Computed values

rev-vdW-DF2 predicts that MoHO2I(a) → MoO2I(a) + H(a) on the Mo(110) facet (remark: this method missed its lab check) has an Ea from the adsorbed reactant of 0.38 eV. RPBE//rev-vdW-DF2 predicts that the reaction SiHOH* → SiOH* + H* on Ru(10-11) has an Ea from the adsorbed reactant of 0.02 eV.